Calculated properties

| Crystal | Symmetry | Case | Theory | Remark | Result |
|---|---|---|---|---|---|
| Ag$_{3}$BSe$_{3}$ | R$\bar{3}$c | - | SevenNet-0 (machine-learned potential) | doubtful: it relaxed to a cell whose proportions differ from the given one's by over 8% | formation energy from the elements -0.10 eV atom⁻¹ |
| ordered GaP$_{0.5}$As$_{0.5}$ | Pmn2$_{1}$ | +2% biaxial strain in (001), no Poisson relaxation | DFT (PBEsol) | - | frequency of the lowest Γ-point optical mode (negative values denote imaginary frequencies) 74.43 cm-1 |